Sc₂ZnGa, (110)-oriented film, about 9 Å thick, with Al for the outermost Ga; HSE06; density of states within about 0.2 eV of the Fermi level: 0.643 states/eV per atom
rhombohedral Sr₂PdAl (R3m); PBEsol; lowest optical phonon at the zone centre (negative if imaginary): 68.85 cm⁻¹
L12 PtNi₃ (Pm3̄m), (111) surface, 4.2 Å film; LDA; net magnetic moment: 0.64 μB per atom
triclinic InAl₃As₄ (P1); r²SCANh; calculated band gap: 2.14 eV
SrNbO3 (Pnma), (001) surface, 8.5 Å film; r2SCAN; density of states within about 0.2 eV of the Fermi level: 0.407 states/eV per atom
ScZrSnC (P63mc), (10-10) surface, 11.6 Å film; PET-OMat-S (machine-learned potential); surface energy: 1.68 J/m²
orthorhombic W₂Si (Fddd); HSE06; density of states within about 0.4 eV of the Fermi level: 0.365 states/eV per atom
Fe3Co5 (P4mm), Ru substituting for Co (site 1 of 5), 1 in 20; PBEsol; density of states within about 0.4 eV of the Fermi level: 0.979 states/eV per atom; spin polarisation near the Fermi level: -46.37 %; net spin moment of the cell: 64.33 μB; largest spin moment on one atom: 2.717 μB